{"compound": "CsHf2N3", "space_group": "R-3m", "method": "r2SCAN", "bulk modulus K [GPa]": 135}
{"compound": "Zr3Si2AsSe3", "space_group": "Pmmn", "method": "r2SCAN", "bulk modulus K [GPa]": 87}
{"compound": "Lu2Si2O7", "space_group": "P43212", "method": "r2SCAN", "bulk modulus K [GPa]": 171}
{"compound": "Y6RhSe5", "space_group": "C2/m", "method": "r2SCAN", "bulk modulus K [GPa]": 65}